With harmonic transition-state theory on RPBE//rev-vdW-DF2, we obtain for the reaction Cu(dmap)2* → Cu(dmap)* + dmap* on Al-terminated θ-CuAl2(001) (dmap: 1-dimethylamino-2-propoxide) a log10 of the reverse rate constant in s⁻¹ at 300 °C, per site at unit coverages of 2.6.
With r2SCAN molecular dynamics, we obtain for one impact of a neutral 25 eV Kr atom on bare α-quartz SiO2(0001), closed by siloxane bridges (incident along the normal, aimed at a point 0.1 Å from the highest Si atom, on a line that passes 1.57 Å from O at the top and 1.51 Å from O 0.1 Å below the top, slab at 0 K, depths below the host's highest atom, negative above it) (remark: one trajectory, not a mean) an instantaneous slab kinetic energy (t = 1.3 fs) of 0.00 eV, an instantaneous slab kinetic energy (t = 9.8 fs) of 0.00 eV, an instantaneous slab kinetic energy (t = 18.4 fs) of 0.04 eV, an instantaneous slab kinetic energy (t = 29.1 fs) of 1.43 eV, an instantaneous slab kinetic energy (t = 35 fs) of 5.10 eV and an instantaneous slab kinetic energy (t = 64.9 fs) of 11.91 eV.
With DFT (r2SCAN), we obtain for the phosphorus vacancy in the indium core of the 90° Shockley partial in InP (indium phosphide) (F4̄3m) (Burgers vector 1/6⟨112⟩, line along ⟨110⟩, glide plane (111), core structure: glide set, with the double-period reconstruction, one defect per 16.7 Å of line) (remark: not checked against measurements; includes the potential of a charged line, which depends on the cell) a charge transition level ε(+1/0) at the dislocation core, relative to the bulk VBM of 0.97 eV.
Calculations on a Zn atom (bonded to 4 O; 3.75 Å from the defect) at an O vacancy (charge +2; the missing O was bonded to 4 Zn; nearest metals Zn at 2.5 Å, Zn at 2.6 Å, Zn at 2.6 Å, Zn at 2.9 Å and Zn at 3.0 Å) in amorphous phase of In-Ga-Zn-O with 5:1:6 cation stoichiometry with HSE06 on r2SCAN geometries (remark: such values missed their lab check; a learned potential made the glass) yield a ⁶⁷Zn quadrupole coupling C_Q (eQV_zz/h) of 23.6 MHz.
Calculations on RuAl(110) / SiO₂(0001) α-quartz (O-terminated) coincidence interface containing interstitial C (most stable site, one solute atom per 1.26 nm², matched at 10:6 surface cells, rotated by 0°, SiO2 strained by 1.1% and -1%) with DFT (r2SCAN) (remark: an idealized interface, with no sites tried inside the SiO2; the partner has distorted; may not be fully relaxed; the host has moments that may be an artifact; the interface was relaxed in a higher electronic state) yield a distance from the C solute to the nearest Ru atom of 1.93 Å, a distance from the C solute to the nearest Al atom of 2.05 Å, a Bader charge on the C solute atom of -1.44 e and a Voronoi volume of the C solute of 14.1 Å3.
With hybrid DFT (HSE06), we obtain for a missing oxygen atom complexed with a calcium-for-aluminum substitution in α-Al₂O₃ (R3̄c) (charge 0, spin 1/2, about C1 symmetry, nucleus: Al with 5 O at 1.83 to 1.96 Å, with the most spin) (remark: the isotropic part lacks core polarization) a principal ²⁷Al hyperfine coupling of smallest magnitude of 222 MHz, an intermediate-magnitude principal value of the ²⁷Al hyperfine tensor of 222 MHz and a largest-magnitude principal component of A(²⁷Al) of 279 MHz.
With PBEsol on r2SCAN geometries, we obtain for Sc migration by the vacancy mechanism in RhSi (Pnma) (on Rh's site, paired with a vacancy of Rh, axes b < a < c) (remark: the same calculation in r2SCAN missed its lab check; an upper bound) an E_a for diffusion at constant c_v of 2.63 eV.
Calculations on the aqueous reaction of water with the SiO₂ model cluster Si(OSiH₃)(OH)₂-OSiH₃ that breaks the Si–O bond (no further explicit waters, etchant at 1 mol/L, an alternative to the lowest path found, associative path) with r2SCAN-D4/SMD//B3LYP-D4 (remark: this method missed its lab check) yield a Gibbs free energy barrier at 25 °C (largest rise from the reactants or any preceding minimum) of 137.1 kJ mol⁻¹.
Calculations on the HCOOH* → CHOH* + O* step on the (0001) facet of Ru precovered with 1.3 hfac per nm² (1.59 nm² cell, hfac: hexafluoroacetylacetonate) with r2SCAN+rVV10//rev-vdW-DF2 (remark: the same calculation in rev-vdW-DF2 missed its lab check on clean surfaces' barriers; any barrier to entering the layer is left out) yield a transition-state energy relative to the gas-phase reactant of -0.29 eV.
Calculations on dissolved Au in Ta2C (P-3m1) (rich limits set by the pure elements or spontaneous vacancies, ignoring other compounds) with PBEsol on r2SCAN geometries (remark: the same calculation in r2SCAN missed its lab check) yield an equilibrium activation energy for diffusion by the Ta vacancy mechanism, relative to its most stable site (Ta-rich limit) of 7.53 eV and a Q (V_Ta mechanism, equilibrium, C-rich, from the most stable site) of 6.53 eV.
Calculations on an O atom (bonded to 3 In and 1 Zn; 3.96 Å from the defect) at an O vacancy (charge +2; the missing O was bonded to 3 In and 1 Ga; nearest metals In at 2.4 Å, In at 2.4 Å, In at 2.5 Å, Ga at 2.6 Å and Ga at 2.6 Å) in amorphous phase of In-Ga-Zn-O with 2:3:1 cation stoichiometry with DFT (r2SCAN) (remark: not checked against measurements; a learned potential made the glass; includes a lasting rearrangement of the glass; without the cell's charged background, about 0.2 eV higher per unit of positive charge; with the core hole its sign may differ) yield an O 1s BE shift (initial state only) vs. mean O BE of the defect-free film of 0.78 eV and an O 1s binding energy shift in the initial-state approximation, relative to the same atom without the defect of 0.45 eV.
Calculations on Si on La's site next to Si on La's site in hexagonal La2O3 (P-3m1) (charge 0, C1 but nearly Cs symmetry, local vibrational mode: the highest of 6, mainly a stretch of O-Si) with DFT (r2SCAN) (remark: its lab check passed, but had no case like this) yield a harmonic frequency shift Δω of the defect with a ³⁰Si–³⁰Si pair relative to ²⁸Si–²⁸Si of -13.4 cm-1 and a change in harmonic vibrational frequency on ¹⁸O labelling of one ¹⁶O lying 1.64 Å from the Si of the defect of -13.2 cm-1.
With HSE06 on r2SCAN geometries, we obtain for an O atom (bonded to 3 In and 1 Ga at 1.91 to 2.27 Å) in a-InGaO (In:Ga = 2:1) (defect-free, quenched sample 5) (remark: such values missed their lab check; a learned potential made the glass) a C_Q (e²qQ/h) of ¹⁷O of -1.73 MHz.
Calculations on the reaction Hf(HN(CH3)2)(N(CH3)2)2N* → Hf(N(CH3)2)2N* + HN(CH3)2* on Hf/N-terminated HfN(100) with rev-vdW-DF2 (remark: this method puts whole depositions too far uphill) yield a reaction energy relative to isolated adsorbed species, without coadsorbate interactions of 0.12 eV.
Calculations on an ordered monolayer of the alkyne C14H26 (Si-H* + R-C≡CH → Si-CH=CHR*, R = dodecyl) on Si(110), with one H on each top Si atom (3.19 molecules per nm², 2 per cell) with optB88-vdW on rev-vdW-DF2 geometries (remark: this kind of calculation missed its lab check; such changes were mostly too negative) yield a ΔWF upon coating (vacuum-level offset, band bending not included) of -0.75 eV.
With HSE06-D3(BJ)//r2SCAN+rVV10, we obtain for the reaction O-Ga(NMe2)2* + H2O → O-Ga(NMe2)(OH)* + HNMe2 (co-reactant's ligand exchange; following O-H* + Ga(NMe2)3 → O-Ga(NMe2)2* + HNMe2; the grafted Ga is bonded to two O of the surface) on hydroxylated bixbyite In₂O₃(111) (3.4 bridging OH nm⁻²) (1.78 nm² cell) (remark: r2SCAN+rVV10 missed its lab check on barriers; a higher saddle may lie on the way; the barrier may be largely the molecule's release from another site) a barrier height referenced to the adsorbed state of 1.57 eV, a transition-state energy relative to the separated reactants of 0.40 eV and a reverse activation barrier measured from the adsorbed final state of 1.35 eV.